DFT results

Q: What does HSEsol give for SnSi7C8 (space group P3m1) (-2.4% biaxial strain in the (0001) plane)?
A: The computed band gap is 1.3 eV.

Task: estimate the hybrid DFT (HSE06) result for a sheet of In2Te3 (indium sesquitelluride) (cell parameters taken from Sb2Te3).
Answer: computed band gap 1.4 eV

Task: estimate the HSE06@PBE result for Ge3N8Si3 (space group Pm, no. 6) (+1% biaxial strain parallel to (010)).
Answer: computed band gap 4.7 eV

Q: What does DFT-PBEsol give for CaHfO6Sc2 (space group P4/mmm, no. 123)?
A: The computed band gap is 1.7 eV.